DFT results

With r2SCAN, we obtain for triclinic MoNaO₆Re₂ (P1̄) a calculated energy band gap of 0.8 eV.
With r2SCAN, we obtain for trigonal Ca₂La₂O₅ (P3̄) a volume of 16 Å³ per atom.
Calculations on Y2BiNiO6 (P1) with r2SCAN+U+rVV10 yield a formation energy per atom of -2.6 eV atom⁻¹.
With r2SCAN, we obtain for monoclinic AsO₄Sc(010) surface (P2/c) a specific surface energy of 0.6 J m-2.
With r2SCAN, we obtain for tetragonal BeMgO₂ (P4₁2₁2) a theoretical density of 2.91 g cm⁻³, a decomposition energy (negative if stable) of 126 meV atom⁻¹ and a cohesive energy (E_coh) of 5.65 eV atom⁻¹.
With r2SCAN+rVV10, we obtain for trigonal CF₂Sc₂(0001) surface (P3̄m1) an ionisation energy of 5.0 eV.
With PBEsol, we obtain for orthorhombic AsCoRh(101) surface (Pnma) a vacuum work function of 4.8 eV.
With r2SCAN, we obtain for rhombohedral CoFe₂Mn₂(011̄2) surface (R3̄m) a vacuum work function of 3.6 eV.
With PBEsol+DMFT at 600 K with a fixed double counting, paramagnetic, we obtain for orthorhombic FeSiY (Pnma) (double counting: fixed, bands: pbesol, kelvin: 600) a gap in the paramagnetic DMFT spectral function of 0.0 eV, a mass enhancement m*/m from DFT+DMFT of 1.43, an electronic specific heat coefficient γ per formula unit from dynamical mean-field theory of 12.8 mJ/(mol K²), a largest long-lived local moment of the paramagnet along a single axis from dynamical mean-field theory of 0.49 μ_B and a largest single-axis instantaneous local moment from dynamical mean-field theory of 1.81 μ_B.
With r2SCAN+rVV10, we obtain for rhombohedral AcFrPo₂ (R3̄m) a calculated energy band gap of 1.9 eV.
With r2SCAN, we obtain for PdTiO4 (P21/c) (no spin) a calculated smallest direct band-gap energy Eg,dir of 0.96 eV.
Calculations on SrLa (P2/c) with r2SCAN yield a volume of 46 Å³ per atom.